Computed values

Within r2SCAN with spin–orbit coupling, Ca2Ti6O11N2 in Cm is found to have a spin-orbit-induced spin splitting in the valence band of 3 meV and a SOC-induced conduction-band spin splitting of 0.00 meV.

Within r2SCAN with spin–orbit coupling, C14H17N3O5 in P-1 is found to have a spin-orbit-induced spin splitting in the valence band of 0.00 meV, a valence-band linear Rashba/Dresselhaus spin-splitting coefficient of 0.00 eV Å, a SOC-induced conduction-band spin splitting of 0.00 meV and a CB spin-splitting coefficient α of 0.00 eV Å.

Zn3PBr2Cl in Pm was studied in r2SCAN with spin–orbit coupling, where its spin-orbit-induced spin splitting in the valence band equals 0.00 meV, its SOC-induced conduction-band spin splitting equals 0.00 meV and its CB spin-splitting coefficient α equals 0.08 eV Å.

C6H6N2O4 in Pc was studied in r2SCAN with spin–orbit coupling, where its spin-orbit-induced spin splitting in the valence band equals 1 meV and its SOC-induced conduction-band spin splitting equals 0.00 meV.

Within r2SCAN with spin–orbit coupling, Cs2LiPS4 in Fddd is found to have a spin-orbit-induced spin splitting in the valence band of 0.00 meV, a valence-band linear Rashba/Dresselhaus spin-splitting coefficient of 0.00 eV Å, a SOC-induced conduction-band spin splitting of 0.00 meV and a CB spin-splitting coefficient α of 0.00 eV Å.

C14H14CdN4O4 in Iba2 was studied in r2SCAN with spin–orbit coupling, where its spin-orbit-induced spin splitting in the valence band equals 0.00 meV and its SOC-induced conduction-band spin splitting equals 0.00 meV.

Rb2SiS4 in C2/m was studied in r2SCAN with spin–orbit coupling, where its spin-orbit-induced spin splitting in the valence band equals 0.00 meV, its valence-band linear Rashba/Dresselhaus spin-splitting coefficient equals 0.00 eV Å, its SOC-induced conduction-band spin splitting equals 0.00 meV and its CB spin-splitting coefficient α equals 0.00 eV Å.

Within r2SCAN with spin–orbit coupling, C13H9NO3 in P-1 is found to have a spin-orbit-induced spin splitting in the valence band of 0.00 meV, a valence-band linear Rashba/Dresselhaus spin-splitting coefficient of 0.00 eV Å, a SOC-induced conduction-band spin splitting of 0.00 meV and a CB spin-splitting coefficient α of 0.00 eV Å.

CaMg7Si8O24 in P1 was studied in r2SCAN with spin–orbit coupling, where its spin-orbit-induced spin splitting in the valence band equals 0.00 meV and its SOC-induced conduction-band spin splitting equals 0.00 meV.

CuIn2Se3I in Cm was studied in r2SCAN with spin–orbit coupling, where its spin-orbit-induced spin splitting in the valence band equals 3 meV, its valence-band linear Rashba/Dresselhaus spin-splitting coefficient equals 0.33 eV Å, its SOC-induced conduction-band spin splitting equals 0.00 meV and its CB spin-splitting coefficient α equals 0.21 eV Å.

CuI in P3m1 was studied in r2SCAN with spin–orbit coupling, where its spin-orbit-induced spin splitting in the valence band equals 0.00 meV and its SOC-induced conduction-band spin splitting equals 0.00 meV.

SrBe2H6 in C2/m was studied in r2SCAN with spin–orbit coupling, where its spin-orbit-induced spin splitting in the valence band equals 0.00 meV, its valence-band linear Rashba/Dresselhaus spin-splitting coefficient equals 0.00 eV Å, its SOC-induced conduction-band spin splitting equals 0.00 meV and its CB spin-splitting coefficient α equals 0.00 eV Å.

Within r2SCAN with spin–orbit coupling, Li2PdTeO6 in R3 is found to have a spin-orbit-induced spin splitting in the valence band of 40 meV and a SOC-induced conduction-band spin splitting of 17 meV.

Rb3KAg2As2 in Pm was studied in r2SCAN with spin–orbit coupling, where its spin-orbit-induced spin splitting in the valence band equals 6 meV, its SOC-induced conduction-band spin splitting equals 0.00 meV and its CB spin-splitting coefficient α equals 0.12 eV Å.

C6H4AgNO2 in P21/c was studied in r2SCAN with spin–orbit coupling, where its spin-orbit-induced spin splitting in the valence band equals 0.00 meV, its valence-band linear Rashba/Dresselhaus spin-splitting coefficient equals 0.00 eV Å, its SOC-induced conduction-band spin splitting equals 0.00 meV and its CB spin-splitting coefficient α equals 0.00 eV Å.

Within r2SCAN with spin–orbit coupling, Y6NiI10 in P-1 is found to have a spin-orbit-induced spin splitting in the valence band of 0.00 meV, a valence-band linear Rashba/Dresselhaus spin-splitting coefficient of 0.00 eV Å, a SOC-induced conduction-band spin splitting of 0.00 meV and a CB spin-splitting coefficient α of 0.00 eV Å.

Within r2SCAN with spin–orbit coupling, LaZrTa3O11 in C2 is found to have a spin-orbit-induced spin splitting in the valence band of 0.00 meV, a valence-band linear Rashba/Dresselhaus spin-splitting coefficient of 0.06 eV Å and a SOC-induced conduction-band spin splitting of 55 meV.

Al3O3N in R-3m was studied in r2SCAN with spin–orbit coupling, where its spin-orbit-induced spin splitting in the valence band equals 0.00 meV, its valence-band linear Rashba/Dresselhaus spin-splitting coefficient equals 0.00 eV Å, its SOC-induced conduction-band spin splitting equals 0.00 meV and its CB spin-splitting coefficient α equals 0.00 eV Å.

CuCoS2 in R-3m was studied in r2SCAN with spin–orbit coupling, where its spin-orbit-induced spin splitting in the valence band equals 0.00 meV, its valence-band linear Rashba/Dresselhaus spin-splitting coefficient equals 0.00 eV Å, its SOC-induced conduction-band spin splitting equals 0.00 meV and its CB spin-splitting coefficient α equals 0.00 eV Å.

Within r2SCAN with spin–orbit coupling, ScAlSe3 in Pnma is found to have a spin-orbit-induced spin splitting in the valence band of 0.00 meV, a valence-band linear Rashba/Dresselhaus spin-splitting coefficient of 0.00 eV Å, a SOC-induced conduction-band spin splitting of 0.00 meV and a CB spin-splitting coefficient α of 0.00 eV Å.

K3Li(SeO3)2 in P-3m1 was studied in r2SCAN with spin–orbit coupling, where its spin-orbit-induced spin splitting in the valence band equals 0.00 meV, its valence-band linear Rashba/Dresselhaus spin-splitting coefficient equals 0.00 eV Å, its SOC-induced conduction-band spin splitting equals 0.00 meV and its CB spin-splitting coefficient α equals 0.00 eV Å.

Hg2TeO3 in Pma2 was studied in r2SCAN with spin–orbit coupling, where its spin-orbit-induced spin splitting in the valence band equals 0.00 meV, its SOC-induced conduction-band spin splitting equals 28 meV and its CB spin-splitting coefficient α equals 0.30 eV Å.

Within r2SCAN with spin–orbit coupling, La2ZrN2Se2 in I4/mmm is found to have a spin-orbit-induced spin splitting in the valence band of 0.00 meV, a valence-band linear Rashba/Dresselhaus spin-splitting coefficient of 0.00 eV Å, a SOC-induced conduction-band spin splitting of 0.00 meV and a CB spin-splitting coefficient α of 0.00 eV Å.

PbBe2(PO4)2 in P21/c was studied in r2SCAN with spin–orbit coupling, where its spin-orbit-induced spin splitting in the valence band equals 0.00 meV, its valence-band linear Rashba/Dresselhaus spin-splitting coefficient equals 0.00 eV Å, its SOC-induced conduction-band spin splitting equals 0.00 meV and its CB spin-splitting coefficient α equals 0.00 eV Å.

CsSbBrF3 in P-1 was studied in r2SCAN with spin–orbit coupling, where its spin-orbit-induced spin splitting in the valence band equals 0.00 meV, its valence-band linear Rashba/Dresselhaus spin-splitting coefficient equals 0.00 eV Å, its SOC-induced conduction-band spin splitting equals 0.00 meV and its CB spin-splitting coefficient α equals 0.00 eV Å.

PdGeS in Pca21 was studied in r2SCAN with spin–orbit coupling, where its spin-orbit-induced spin splitting in the valence band equals 13 meV and its SOC-induced conduction-band spin splitting equals 22 meV.

TlCaBrCl2 in Cmcm was studied in r2SCAN with spin–orbit coupling, where its spin-orbit-induced spin splitting in the valence band equals 0.00 meV, its valence-band linear Rashba/Dresselhaus spin-splitting coefficient equals 0.00 eV Å, its SOC-induced conduction-band spin splitting equals 0.00 meV and its CB spin-splitting coefficient α equals 0.00 eV Å.

C10H10Cl4N6Zn in Cmc21 was studied in r2SCAN with spin–orbit coupling, where its spin-orbit-induced spin splitting in the valence band equals 13 meV, its valence-band linear Rashba/Dresselhaus spin-splitting coefficient equals 0.07 eV Å and its SOC-induced conduction-band spin splitting equals 0.00 meV.

Within r2SCAN with spin–orbit coupling, C26H18Cl2N2Pd in P-1 is found to have a spin-orbit-induced spin splitting in the valence band of 0.00 meV, a valence-band linear Rashba/Dresselhaus spin-splitting coefficient of 0.00 eV Å, a SOC-induced conduction-band spin splitting of 0.00 meV and a CB spin-splitting coefficient α of 0.00 eV Å.

Within r2SCAN with spin–orbit coupling, Tl2Ti(BO3)2 in R-3m is found to have a spin-orbit-induced spin splitting in the valence band of 0.00 meV, a valence-band linear Rashba/Dresselhaus spin-splitting coefficient of 0.00 eV Å, a SOC-induced conduction-band spin splitting of 0.00 meV and a CB spin-splitting coefficient α of 0.00 eV Å.

Lu6Ge4O17 in P2/c was studied in r2SCAN with spin–orbit coupling, where its spin-orbit-induced spin splitting in the valence band equals 0.00 meV, its valence-band linear Rashba/Dresselhaus spin-splitting coefficient equals 0.00 eV Å, its SOC-induced conduction-band spin splitting equals 0.00 meV and its CB spin-splitting coefficient α equals 0.00 eV Å.

Within r2SCAN with spin–orbit coupling, YAc(AsO4)2 in I-4 is found to have a spin-orbit-induced spin splitting in the valence band of 0.00 meV and a SOC-induced conduction-band spin splitting of 0.00 meV.